zinc-blende Si₀.₅Ge₀.₅ ((001)-plane biaxial strain: -1.5%) was studied in GW (G0W0 from PBE), where its calculated smallest direct gap equals 2.467 eV. Ag₂Se (silver selenide) (#63) (unrelaxed symmetry: Cmcm) was studied in DFT-PBE (remark: doubtful: it relaxed to a cell whose proportions differ from the given one's by over 8%), where its shear modulus (Hill average) equals 7.41 GPa, its Young's modulus (Hill average) equals 20.07 GPa, its Poisson's ratio (Hill average) equals 0.355, its longitudinal speed of sound in a polycrystal equals 2.240 km/s, its transverse speed of sound in a polycrystal equals 1.062 km/s and its elastic Debye temperature equals 121.9 K. In experiments on Ag2Se (P212121), the Debye temperature is 141 K (298 K). ReRu (#221) was studied in DFT-PBEsol (remark: doubtful), where its net magnetic moment equals 0.11 μB per atom. ordered Mo₀.₇₅W₀.₂₅S₂ (#44) ((010) biaxial strain, ε∥ = +1.5%, ε⊥ = 0) was studied in DFT (LDA), where its hole mass (harmonic mean over directions) equals 0.613 m_e, its energy relative to the unstrained cell equals 7.226 meV/atom and its mean in-plane stress, positive in tension equals 4.415 GPa. V6PbGe (P-6m2) was studied in PET-OMAD-S (machine-learned potential), where its formation energy equals 0.02 eV per atom. Within MACE-MPA-0 (machine-learned potential), BaO₆Pt₃ (#65) is found to have a shear modulus (Hill average) of 50.18 GPa and a Young's modulus (Hill average) of 135.6 GPa. Within SevenNet-0 (machine-learned potential), LiSbSe₂ (#166) is found to have a bulk modulus of 38 GPa. CoFe₂Ni₃Pd₂ (#12) ((010)-plane biaxial strain: -0.8%) was studied in DFT-PBEsol, where its longest distance from Pd to its first shell of neighbours equals 2.583 Å.